Calculated properties

With r2SCAN with semicore states, we obtain for a Ga atom (bonded to 4 O at 1.80 to 1.89 Å) in InGaZnO₄ in a low-density amorphous state at 5.53 g/cm³ (undefected host, quenched structure no. 7) (remark: such values missed their lab check; a learned potential made the glass) a quadrupole coupling C_Q of ⁷¹Ga of 20.7 MHz.